DFT results

When Hf3VS4Se4 in Pm is calculated with r2SCAN+D3(BJ), the lattice parameter a is 5.923 Å, the cell parameter along the b axis is 3.609 Å, the lattice constant c is 12.55 Å and the interaxial angle β in the conventional cell is 90.00 deg.
We ran DFT (PBEsol) on the (1 1 0) Ni3Fe surface in P4/mmm (film thickness 3.5 Å) and found that its total magnetic moment per atom is 1.27 μ_B/atom.
We ran HSEsol on Zr4IrRh2Co in Pm and found that its calculated band gap is 0.00 eV.
We ran hybrid DFT (HSE06) on the (100) surface of SrRh2Sn2 in I4/mmm (8.8 Å film) and found that its work function is 3.81 eV.
We ran optB88-vdW on neutral antisite Ga on the Sb sublattice in GaGe2Sb in I-42d (supercell of 32 atoms) and found that its average DOS within approximately ±0.4 eV of the Fermi level is 0.183 states/eV per atom.
We ran DFT (PBEsol) on Zn on the Ga site in AgGa2AsSe2 in I-4m2 (1 out of 10) and found that its substitution energy is 0.38 eV.
We ran DFT (PBEsol) on the (100) surface of MgNiSi in P4/nmm (7.7 Å film) and found that its work function is 4.41 eV.
We ran DFT (r2SCAN) on the (1 0 0) ordered Mg0.2Zn0.8Se surface in I-4 (film thickness 13.5 Å) and found that its electron affinity (EA) is 4.33 eV.
When CaMgAu2 in R-3m is calculated with DFT (LDA), the calculated band gap is 0.00 eV.
When φ-AgIn2 is calculated with DFT (r2SCAN) (remark: doubtful), the average DOS within approximately ±0.4 eV of the Fermi level is 0.346 states/eV per atom.
We ran SOGGA11 on La2Ti3MnB4 in C222 (remark: doubtful: it includes the strain energy of another functional's geometry) and found that its heat of formation is -0.18 eV atom⁻¹.
When In on the Ga site (site 3 of 3) in Ga5AlN5As in P3 (20% In substitution) is calculated with hybrid DFT (HSE06), the calculated width of the largest electronic gap close to EF is 2.150 eV and the calculated electronic gap between occupied and empty levels is 2.150 eV.
We ran DFT (PBEsol) on the (11-20) Ta2NbWC4 surface in R3m (film thickness 7.8 Å) and found that its average DOS within approximately ±0.2 eV of the Fermi level is 0.464 states/eV per atom.
When a neutral H-site vacancy in Ba8Sb4OH2 in I4/mmm (30-atom supercell, referenced to the pure elements) is calculated with LAK (remark: doubtful: it includes the strain energy of another functional's geometry), the energy of formation is 1.10 eV.
When ordered Zn0.5Hg0.5Se in Cm is calculated with r2SCAN+SOC, the volume is 25.8 Å3/atom.
When a neutral O-site vacancy in LaYCu2O2Te2 in P4mm (supercell of 32 atoms) is calculated with DFT (r2SCAN), the average displacement of first-nearest-neighbor atoms away from the defect site is 0.060 Å and the largest displacement of a host atom is 0.086 Å.
When W substituting for V in Cu3V2O8 in P21/c (1 in 4) is calculated with r2SCAN+rVV10 (remark: not the ground state), the net spin magnetic moment per cell is 5 Bohr magnetons and the maximum local spin moment is 0.638 Bohr magnetons.
We ran SevenNet-l3i5 (machine-learned potential) on Nb on the vanadium site in VMoPtNi in Pmmm (1 out of 8) and found that its substitution energy is -0.13 eV.
When the (1 1 0) La8PtAu2 surface in C2/m (film thickness 10.0 Å) is calculated with BLYP, the calculated band gap is 0.00 eV.
When the (1 1 0) Nb2Al3 surface in C2/m (film thickness 9.7 Å) is calculated with DFT (PBEsol), the work function is 3.78 eV.
When the (11-20) surface of Ga3Al2P4Sb in R3m (5.9 Å film) is calculated with DFT (r2SCAN), the E_vac − E_VBM is 5.33 eV.
When the (1 0 0) BaAg2BSe4 surface in I-42m (film thickness 10.2 Å) is calculated with HISS (remark: doubtful: it includes the strain energy of another functional's geometry), the surface energy is 0.40 J/m^2.
We ran r2SCAN+rVV10 on the (11-20) Ti2VC surface in P63/mmc (film thickness 5.9 Å) and found that its average DOS within approximately ±0.2 eV of the Fermi level is 0.930 states/eV per atom.
We ran HLE17 on the (1 1 0) ordered Hg0.5Zn0.5S0.5Se0.5 surface in P2221 (film thickness 12.2 Å) and found that its E_vac − E_VBM is 7.13 eV.
When a neutral S-site vacancy (site 1 of 3) in Ge7S3Se4 in Cm (supercell of 42 atoms) is calculated with HISS, the calculated width of the largest electronic gap close to EF is 0.343 eV and the calculated electronic gap between occupied and empty levels is 0.343 eV.
When Sb on the Sn site in ordered Sn0.125Ge0.25Si0.625 in Amm2 (12.5% Sb substitution) is calculated with DFT (PBEsol), the calculated electronic gap between occupied and empty levels is 0.000 eV.
We ran rSCAN on Ge on the Si site (9-fold site) in Sc2ZrNi4Si4 in Immm (12.5% Ge substitution) and found that its average DOS within approximately ±0.4 eV of the Fermi level is 0.485 states/eV per atom.
We ran DFT (PBEsol) on TaWN in P3m1 and found that its average DOS within approximately ±0.4 eV of the Fermi level is 0.603 states/eV per atom.
We ran DFT (r2SCAN) on Y on the La site in LaCu2Zn4 in I4/mmm (1 out of 4) and found that its average DOS within approximately ±0.4 eV of the Fermi level is 0.294 states/eV per atom.
When Se on the Ta site in wolframite-type scandium tantalate (1 out of 4) is calculated with hybrid DFT (HSE06), the calculated width of the largest electronic gap close to EF is 2.493 eV, the calculated electronic gap between occupied and empty levels is 1.288 eV, the net spin magnetic moment per cell is 1 Bohr magnetons and the maximum local spin moment is 0.158 Bohr magnetons.
We ran hybrid DFT (HSE06) on the (100) surface of Ca2Cu2Ga in Immm (8.5 Å film) (remark: doubtful) and found that its average DOS within approximately ±0.2 eV of the Fermi level is 0.306 states/eV per atom.
When Ti on the Hf site (next to 3 C and 3 N) in Hf3Zr2C2N3 in C2/m (1 out of 9) is calculated with HSE03, the average DOS within approximately ±0.4 eV of the Fermi level is 0.199 states/eV per atom.